First-principles data

amorphous In-Ga-Zn oxide (In:Ga:Zn = 2:3:1), O atom (bonded to 2 In and 1 Ga; 2.68 Å from the defect) at interstitial H (charge +1; as a hydroxyl; nearest metals Ga at 2.4 Å, Ga at 2.7 Å, Ga at 2.7 Å, Ga at 3.4 Å and In at 3.5 Å) by HSE06 on r²SCAN geometries (remark: such values missed their lab check; a learned potential made the glass) => ¹⁷O C_Q 4.61 MHz
amorphous In-Ga-O with In:Ga = 1:5, O atom (bonded to 1 In and 2 Ga; 3.13 Å from the defect) at interstitial H (charge +1; as a hydroxyl; nearest metals Ga at 2.4 Å, Ga at 2.5 Å, Ga at 2.6 Å, Ga at 2.8 Å and Ga at 3.1 Å) by r2SCAN (remark: such values missed their lab check; a learned potential made the glass; includes a lasting rearrangement of the glass) => ¹⁷O C_Q 6.55 MHz, electric field gradient asymmetry parameter 0.28